Relaxed structures from a DFT study of these cases:
- the sublimation Ga2(tBu)4(CH5N2)2(s) → Ga2(tBu)4(CH5N2)2(g) (CH5N2 has SMILES CN[NH-]); molecular crystal
- the sublimation 1/2 Ga2(tBu)4(CH5N2)2(s) → GaC9H23N2(g) (CH5N2 has SMILES CN[NH-]); molecular crystal
- solid Ga2(tBu)4(CH5N2)2 (CH5N2 has SMILES CN[NH-]); molecular crystal
- gaseous Ga2(tBu)4(CH5N2)2 (CH5N2 has SMILES CN[NH-])
- gaseous GaC9H23N2, the monomer of Ga2(tBu)4(CH5N2)2 (CH5N2 has SMILES CN[NH-])

They can include metastable forms, forms that only their symmetry keeps from distorting, and reference structures, such as a clean host or a free molecule. Many lattices were held, and may come from another functional.

A free molecule (9 C, 1 Ga, 23 H and 2 N atoms), relaxed in rev-vdW-DF2:
35
pbc="F F F"
H 1.221 -2.592 -0.076
H 2.866 -0.388 -0.205
H 3.166 -2.314 -1.659
H 2.914 -0.77 -2.547
H 1.564 -1.922 -2.361
H -2.35 1.363 -0.437
H -1.41 1.355 -1.95
H -3.021 0.594 -1.894
H -2.732 -0.826 0.863
H -2.067 -2.358 0.241
H -3.402 -1.551 -0.618
H -2.105 -1.587 -2.751
H -0.485 -0.862 -2.871
H -0.725 -2.381 -1.961
H -0.449 2.767 0.282
H 1.305 2.611 0.022
H 0.689 3.379 1.506
H -0.66 0.242 3.11
H -1.618 1.346 2.089
H -0.48 2.004 3.288
H 2.696 1.088 1.522
H 1.91 0.017 2.707
H 1.987 1.781 2.993
N 1.482 -1.732 0.426
N 2.046 -0.824 -0.636
Ga 0.167 -0.296 0.215
C 2.448 -1.499 -1.866
C -2.087 0.756 -1.318
C -2.463 -1.373 -0.056
C -1.167 -1.397 -2.191
C 0.509 2.557 0.783
C -0.628 1.191 2.549
C 1.843 1.001 2.219
C -1.467 -0.59 -0.927
C 0.502 1.206 1.509
